First-principles data

With r2SCAN+rVV10, we obtain for the band of the Si-O stretch of OH bonded to Si (mixed with the bend of OH bonded to Si; the higher in wavenumber of 2 such; one mode per cell) at the reacting site before the step O-H* + O-SiH3* → (O)2SiH2* + H2 (earlier: SiH3(NiPr2) binds at O-H and loses NiPr2 as HNiPr2) on amorphous SiO2 with 4.1 OH/nm² (1.5 nm² supercell) (remark: one small patch, and a learned potential made the glass) a mean internuclear distance r of the bonds taking part in the stretch of 1.597 Å, a longitudinal Cartesian force constant between the bonded atoms of 31.8 eV/Å² and a share of the assigned vibration in the band of 42 %.